DFT results

According to r²SCAN, BaCuO7Te2 (space group Ama2, orthorhombic) has a stiffness matrix element C44 of 28.0 GPa, a stiffness matrix element C55 of 65.3 GPa and a stiffness matrix element C66 of 33.6 GPa.
At the r²SCAN level, Ca3P4Pd4 (space group Pmmm, orthorhombic) (remark: metallic, and in good metals electrons carry most of the heat) shows a ratio of bulk to shear moduli (K/G) of 2.18, a v_l of 5.50 km/s, a transverse sound velocity of 2.93 km/s, an average elastic wave velocity v_m of 3.28 km/s, a Debye temperature of 370 K and a minimum lattice contribution to the thermal conductivity of 0.91 W/(m K).
According to r²SCAN, Ba4LaO12Pd3 (space group C2/m, monoclinic) has a plasma frequency of 0.69 eV, a Fermi velocity v_F (rms) of 0.86 ×10⁵ m/s, a bulk resistivity × electron mean free path of 96.7 ×10⁻¹⁶ Ω m², a smallest principal plasma frequency of 0.51 eV, a max. plasma freq. of 0.92 eV and a ρλ along the most favorable axis of 57.8 ×10⁻¹⁶ Ω m².
At the r²SCAN level, Ni3Sb4U3 (space group I-43d, cubic) shows a formation energy of -0.6 eV/atom.